First-principles data

the surface reaction CH₂C(C)C(CHC)CHCHCC_ads → CCHCCHCHCC_ads + CH₂CC_ads over Ru(101̄1) was studied in rev-vdW-DF2 (remark: not checked against measurements), where its reaction energy (each species adsorbed separately) equals -0.51 eV.

Within r²SCAN+rVV10//rev-vdW-DF2, the reaction C2H5* → CH3* + CH2* on Mo(110) (remark: not checked against measurements) is found to have a reaction energy (each species adsorbed separately) of -0.49 eV.